Simulation summary

When trigonal VTiF6 (space group No. 149) is calculated with HSE06, the net spin moment is 0.4 μ_B/atom.